First-principles data

GGA-PBE predicts that CsAlBr$_4$ (space group Pnma) has a formation energy of -1.6 eV per atom.

PET-OMat-S (machine-learned potential) predicts that In$_4$AlSb$_4$As (space group P1) has a formation energy of -0.1 eV per atom.

RPBE gives NbVO$_5$ (space group Cm) (remark: doubtful: it includes the strain energy of another functional's geometry) a formation energy of -2.4 eV per atom.

LDA gives a sheet of Ga$_2$TeSe (space group R3m) (1-layer) a formation energy of -0.4 eV per atom.

SevenNet-0 (machine-learned potential) gives Cd$_8$SeS$_3$Te$_4$ (space group P3m1) a formation energy of -0.5 eV per atom.

GGA-PBEsol predicts that SrCd$_2$Sb$_2$ (space group P$\bar{3}$m1) has a formation energy of -0.5 eV per atom.

PET-OMAD-S (machine-learned potential) predicts that Pt$_6$Ta$_2$Si (space group P$\bar{6}$) has a formation energy of -0.6 eV per atom.

r²SCAN predicts that Ba$_2$CaZr$_3$O$_9$ (space group Amm2) (remark: doubtful: it includes the strain energy of another functional's geometry) has a formation energy of -3.6 eV per atom.

r²SCAN predicts that ZrTiSiGe (space group Pm) has a formation energy of -0.8 eV per atom.

GGA-PBE gives TaW$_2$MoN$_4$ (space group P3m1) a formation energy of -0.4 eV per atom.

PBEsol+D3(BJ) predicts that Cd$_2$Hg$_2$S$_3$Se (space group Pmm2) (remark: doubtful: it includes the strain energy of another functional's geometry) has a formation energy of -0.4 eV per atom.

r²SCAN predicts that MoW2O9 (space group Cmmm) has a formation energy of -2.2 eV per atom.